compound	space group	method	computed band gap E_g [eV]
CaMgCl4	C2/m	HSE06@PBE	6.51